cyclic surface species [C(C(CH)(CH₂))CH(O)CHC(C)CHCH] on Ru(0001) | RPBE//rev-vdW-DF2 (remark: the same calculation in rev-vdW-DF2 missed its lab check) | ΔE_form with CH₄, H₂O and H₂ gases as the energy reference 13.64 eV
N(CH3)2 adsorbed on Sc/Si-terminated ScSi(010) (axes c < a < b) | optB88-vdW//rev-vdW-DF2 (remark: the same calculation in rev-vdW-DF2 missed its lab check) | ΔE_form with CH₄, NH₃ and H₂ gases as the energy reference 0.58 eV
substitutional fluorine impurity (F_O) in amorphous In-Ga-Zn-O of composition In:Ga:Zn = 2:2:1, site: O, original coordination: 3 In (2.04, 2.06, 2.07 Å), Fermi level: CBM, reference states: ½F₂ and ½O₂ | DD-PBE0 (remark: a learned potential made the glass; not checked against measurements; one site in one model) | formation energy of the defect in the +1 charge state -0.47 eV | formation energy of the defect in the -1 charge state 0.09 eV
COOH adsorbed on Ru/Si-terminated CsCl-type RuSi(110) | rev-vdW-DF2 (remark: this method missed its lab check) | ΔE_form with H₂O, CH₄ and H₂ gases as the energy reference 1.48 eV
Ti(N(CH3)2)2(C2H4)Cl adsorbed on Al-terminated Al3Ti(110) | RPBE//rev-vdW-DF2 (remark: the same calculation in rev-vdW-DF2 missed its lab check) | formation energy with Ti(s), CH₄(g), NH₃(g), HCl(g) and H₂(g) as reference species 4.78 eV
an O vacancy near the interface of HfO2/SiO2 on Si(001), 0.1 Å into the amorphous HfO2 from interface 2, the first interface of SiO2 with HfO2, at a site bonded to 2 Hf + 1 Si, Fermi level at the VBM of Si, against O2 molecules | HISS (remark: one site in one model; the defect moves or rebonds away from this site; not checked against measurements) | formation energy, charge state +1 5.88 eV
fluorine incorporated in place of oxygen in an amorphous In-Ga-O network (In-to-Ga ratio of 1 to 2), site: O, original bonds: Ga 1.88/1.94/2.03/2.07 Å, Fermi level: CBM, reference states: ½F₂ and ½O₂ | HISS (remark: a learned potential made the glass; not checked against measurements; one site in one model; includes a lasting rearrangement of the glass) | formation energy of the defect in the -1 charge state 0.59 eV
SiI₂OCH(CH₃)₂* on Si-terminated TiSi₂(021) (C49 phase, cell with a < c < b) | rev-vdW-DF2 (remark: this method missed its lab check) | formation energy relative to CH₄(g), H₂O(g), SiH₄(g), HI(g) and H₂(g) -1.39 eV